r2SCAN+U and HSE06 gives NaFeO2 in P41212 an elastic constant C11 of 75.0 GPa, an elastic constant C12 of 58.2 GPa, an elastic constant C13 of 76.4 GPa, an elastic constant C33 of 136 GPa, an elastic constant C44 of 37.6 GPa and an elastic constant C66 of 31.6 GPa.